ordered Zr$_{0.25}$Hf$_{0.25}$Ti$_{0.5}$O$_2$ (space group P$\bar{1}$) by SCAN (remark: doubtful: it includes the strain energy of another functional's geometry) => energy of mixing from ZrTi3O8 and ZrHf3O8 in the C2/m structure 5.560 meV/atom
PbTiO$_3$ (PTO) (space group P$\bar{1}$), Al$_\text{Pb}$ center, 1 out of 8 by PBEsol (remark: doubtful) => net spin moment of the cell 0.332 μB, largest spin moment on one atom 0.054 μB